How well do first-principles methods describe Nd6Si4S17 (P-1)?

### Density
| source | value | notes |
|---|---|---|
| DFT (r2SCAN) | 4 g/cm³ | calculated |
| expt. | 4.104 g/cm³ | triclinic, calculated from X-ray cell |